Computed values

Compound & Space group & Theory & Remark & Formation energy [eV atom⁻¹] \\
\hline
tetragonal IrPd3In4 & P4/mmm, no. 123 & PBEsol+SOC & doubtful: it includes the strain energy of another functional's geometry & -0.39 \\
monoclinic Na2YBiTe4 & P2/m, no. 10 & AM05 & - & -0.90 \\